First-principles data

PET-MAD-S 1.6 (machine-learned potential) predicts that NaLiZrF6 [P312] has a transverse acoustic velocity v_T in polycrystalline form of 2.859 km/s and a θ_D from elastic constants of 410.0 K. PET-MAD-S 1.6 (machine-learned potential) gives Sc6AsP2Se3 [C2/m] a transverse acoustic velocity v_T in polycrystalline form of 3.491 km/s and a θ_D from elastic constants of 425.9 K. PBEsol gives MgTiAu₂Si₂ [P6̄m2] a transverse acoustic velocity v_T in polycrystalline form of 2.675 km/s and a θ_D from elastic constants of 349.1 K. PET-MAD-S 1.6+D3(BJ) (machine-learned potential) gives Ag₂Al₂TeSe₃ [C2] a transverse acoustic velocity v_T in polycrystalline form of 1.779 km/s and a θ_D from elastic constants of 202.6 K. PET-OMAD-S (machine-learned potential) gives Na₃Ir₃Se₅S [Cm] a transverse acoustic velocity v_T in polycrystalline form of 1.975 km/s and a θ_D from elastic constants of 243.0 K. PET-OMAD-S+D3(BJ) (machine-learned potential) predicts that Au₄Se₄BrCl₃ [P1] has a transverse acoustic velocity v_T in polycrystalline form of 1.169 km/s and a θ_D from elastic constants of 135.0 K. MACE-MPA-0 (machine-learned potential) gives MgCd2Ti3Ru3Ir3 [Imm2] a transverse acoustic velocity v_T in polycrystalline form of 2.433 km/s and a θ_D from elastic constants of 326.6 K. MACE-MPA-0+D3(BJ) (machine-learned potential) predicts that BeCd3Te3Se [R3m] has a transverse acoustic velocity v_T in polycrystalline form of 1.586 km/s and a θ_D from elastic constants of 171.9 K.